Calculated properties

Ti5Ru [P63/mmc]; PBEsol+DMFT; largest lasting moment of a d shell in the paramagnet 0.243 μB; largest instantaneous moment of a d shell 1.676 μB; mass enhancement of the quasiparticles 1.209
alpha-Ga2O3 [R-3c], Fe substituting for Ga, 1 in 16; PBEsol+DMFT; largest lasting moment of a d shell in the paramagnet 4.718 μB; largest instantaneous moment of a d shell 4.744 μB
Ta2Pd3 [I4/mmm], vanadium replacing Ta, 1 in every 10 substituted; PBEsol+DMFT; largest lasting moment of a d shell in the paramagnet 0.611 μB; largest instantaneous moment of a d shell 2.041 μB
MoMn2Ga [Fm-3m], (110) surface, 6.2 Å film; PBEsol+DMFT; largest lasting moment of a d shell in the paramagnet 3.436 μB; largest instantaneous moment of a d shell 3.617 μB
TiRh3 [Pm-3m]; PBEsol+DMFT; largest lasting moment of a d shell in the paramagnet 0.069 μB; largest instantaneous moment of a d shell 1.554 μB
LuCoH3 [Cmcm], (100) face, 5.3 Å slab; PBEsol+DMFT; largest lasting moment of a d shell in the paramagnet 0.983 μB; largest instantaneous moment of a d shell 1.563 μB
Sc4CoZnGa2 [R-3m], neutral Zn-on-Co antisite (Zn_Co), supercell size: 32 atoms; PBEsol+DMFT; largest lasting moment of a d shell in the paramagnet 0.742 μB; largest instantaneous moment of a d shell 1.594 μB
TaMo2B2 [P4/mbm]; PBEsol+DMFT; largest lasting moment of a d shell in the paramagnet 0.011 μB; largest instantaneous moment of a d shell 1.709 μB; mass enhancement of the quasiparticles 1.056
ZrCoSi [Pnma], (001) face, 7.0 Å slab; PBEsol+DMFT; largest lasting moment of a d shell in the paramagnet 0.303 μB; largest instantaneous moment of a d shell 1.425 μB; mass enhancement of the quasiparticles 1.259
SrNi4O8 [R-3m]; PBEsol+DMFT; largest lasting moment of a d shell in the paramagnet 1.678 μB; largest instantaneous moment of a d shell 1.774 μB
TiHg2Cd [P4/mmm], neutral Hg-on-Ti antisite (Hg_Ti), supercell size: 32 atoms; PBEsol+DMFT; largest lasting moment of a d shell in the paramagnet 1.144 μB; largest instantaneous moment of a d shell 2.060 μB
HfTa2TiO8 [Cm], neutral O vacancy (site 7 of 8), 36-atom cell; PBEsol+DMFT; largest lasting moment of a d shell in the paramagnet 0.438 μB; largest instantaneous moment of a d shell 1.324 μB
L21 Zr2TiAl; PBEsol+DMFT; largest lasting moment of a d shell in the paramagnet 1.221 μB; largest instantaneous moment of a d shell 1.937 μB
VSnS2Se2 [P-3m1], Ga replacing vanadium (Ga_V), 1 in every 4 substituted; PBEsol+DMFT; largest lasting moment of a d shell in the paramagnet 0.602 μB; largest instantaneous moment of a d shell 1.897 μB
Cs2NbClI5 [I4mm], K replacing Cs (K_Cs), 25% K doping; PBEsol+DMFT; largest lasting moment of a d shell in the paramagnet 0.990 μB; largest instantaneous moment of a d shell 1.724 μB
CuTi2Bi3 [P-4m2], neutral Bi-on-Ti antisite (Bi_Ti), supercell size: 24 atoms; PBEsol+DMFT; largest lasting moment of a d shell in the paramagnet 0.333 μB; largest instantaneous moment of a d shell 1.698 μB
YNb2B6 [P6/mmm]; PBEsol+DMFT; largest lasting moment of a d shell in the paramagnet 0.000 μB; largest instantaneous moment of a d shell 1.677 μB; mass enhancement of the quasiparticles 1.059
Zr4VCN4 [I4mm], (110) face, 9.0 Å slab; PBEsol+DMFT; largest lasting moment of a d shell in the paramagnet 2.214 μB; largest instantaneous moment of a d shell 2.594 μB
Co3CuS8 [R-3]; PBEsol+DMFT; largest lasting moment of a d shell in the paramagnet 0.426 μB; largest instantaneous moment of a d shell 1.418 μB
Sr3Ta2TiO9 [P-3m1]; PBEsol+DMFT; largest lasting moment of a d shell in the paramagnet 0.257 μB; largest instantaneous moment of a d shell 1.343 μB
B2 VRu [Pm-3m], Ge substituting for V, 12.5% Ge; PBEsol+DMFT; largest lasting moment of a d shell in the paramagnet 0.464 μB; largest instantaneous moment of a d shell 1.887 μB
Bi2MnNiO6 [P21/c]; PBEsol+DMFT; largest lasting moment of a d shell in the paramagnet 2.959 μB; largest instantaneous moment of a d shell 3.143 μB
Ba3NiO4 [R-3c]; PBEsol+DMFT; largest lasting moment of a d shell in the paramagnet 1.881 μB; largest instantaneous moment of a d shell 1.925 μB
RuCoPbO6 [P312], neutral He in an interstitial position (He_i), supercell size: 27 atoms; PBEsol+DMFT; largest lasting moment of a d shell in the paramagnet 1.094 μB; largest instantaneous moment of a d shell 1.944 μB